{"compound": "In5GaTe5Se", "system": "sheet", "method": "PBEsol", "E_vac − E_VBM [eV]": 5.5}
{"compound": "α-cristobalite SiO2", "space_group": "P4_12_12, #92", "system": "(001) slab, 7.0-Å-thick slab", "experiment": "SiO2 (amorphous): ionisation energy 9.4 eV", "method": "r2SCAN", "E_vac − E_VBM [eV]": 8.4}
{"compound": "Bi2Te3", "system": "2D slab", "method": "PBE+D3(BJ)", "E_vac − E_VBM [eV]": 5.4}
{"compound": "2H-SiC", "system": "(10-10) slab, H-terminated 5.3 Å slab", "method": "LDA", "E_vac − E_VBM [eV]": 5.2}
{"compound": "GaAl2P2As", "space_group": "Imm2, #44", "system": "(010) slab, 11.7-Å-thick slab", "method": "PBEsol+D3(BJ)", "E_vac − E_VBM [eV]": 5.3}
{"compound": "GeSSe", "space_group": "P3m1, #156", "system": "2D slab, N = 2 layers", "method": "HSE06", "E_vac − E_VBM [eV]": 6.3}
{"compound": "vacancy-ordered double perovskite SnCs2Br6", "space_group": "Fm-3m, #225", "system": "(111) slab, 18.7-Å-thick slab", "method": "RPBE", "E_vac − E_VBM [eV]": 6.2}
{"compound": "wurtzite AlP", "space_group": "P6_3mc, #186", "system": "(11-20) slab, 3.9-Å-thick slab", "method": "LDA", "E_vac − E_VBM [eV]": 6.2}
{"compound": "ordered W0.5Mo0.5SSe", "space_group": "Cm, #8", "system": "2D slab, N = 2 layers", "method": "PBEsol", "E_vac − E_VBM [eV]": 5.2}
{"compound": "MgBe2Pb2S5", "space_group": "C2/m, #12", "system": "(100) slab, 19.3-Å-thick slab", "method": "PBEsol", "E_vac − E_VBM [eV]": 5.4}
{"compound": "Bi2InSbS6", "space_group": "Cm", "system": "sheet, 1 layer", "method": "PBE+D3", "E_vac − E_VBM [eV]": 6.6}
{"compound": "w-BN", "space_group": "P63mc", "system": "(10-10) surface, 11.1 Å film", "method": "PBE", "E_vac − E_VBM [eV]": 6.4}
{"compound": "cubic HgTe", "space_group": "F-43m, #216", "system": "(110) slab, 9.4-Å-thick slab", "experiment": "HgTe (F-43m): ionisation energy 5.5 eV (photoelectric threshold)", "method": "optB88-vdW", "E_vac − E_VBM [eV]": 5.2}
{"compound": "YKS2", "space_group": "R-3m, #166", "system": "(11-20) slab, 4.1-Å-thick slab", "method": "r2SCAN", "E_vac − E_VBM [eV]": 5.6}
{"compound": "ordered Sr0.5Ca0.5TiO3", "space_group": "I-42m, #121", "system": "(100) slab, 10.8-Å-thick slab", "method": "PBEsol", "E_vac − E_VBM [eV]": 6.3}
{"compound": "alpha-LiAlO2", "space_group": "R-3m", "system": "(11-20) surface, 5.6 Å film", "method": "PBEsol", "E_vac − E_VBM [eV]": 6.0}
{"compound": "Nb3N5", "space_group": "Cmcm, #63", "system": "(001) slab, 15.5-Å-thick slab", "method": "PBE", "E_vac − E_VBM [eV]": 4.7}
{"compound": "Cd5Se4Te", "space_group": "I-4m2", "system": "(100) surface, 6.7 Å film", "method": "revPBE", "E_vac − E_VBM [eV]": 5.3}
{"compound": "GaLiSSe", "space_group": "Pmn2_1, #31", "system": "(100) slab, 5.8-Å-thick slab", "method": "PBEsol", "E_vac − E_VBM [eV]": 5.9}
{"compound": "MoSnPtSe6", "space_group": "R3, #146", "system": "2D slab, 1L", "method": "LDA", "remark": "doubtful", "E_vac − E_VBM [eV]": 5.4}
{"compound": "θ-Al2O3", "space_group": "C2/m", "system": "(100) surface, 17.4 Å film", "method": "HSE06@PBE", "E_vac − E_VBM [eV]": 8.2}
{"compound": "NaAsF6", "system": "(001) film, about 8 Å thick (on the ordered crystal's own axes), with Cl for the outermost F", "method": "LDA", "E_vac − E_VBM [eV]": 8.1}
{"compound": "InGa2Al2As5", "space_group": "Imm2", "system": "(010) surface, 8.1 Å film", "method": "RPBE", "E_vac − E_VBM [eV]": 4.8}
{"compound": "rutile HfO2", "space_group": "P42/mnm", "system": "(001) surface, 11.2 Å film", "method": "HSE06@PBE", "E_vac − E_VBM [eV]": 6.7}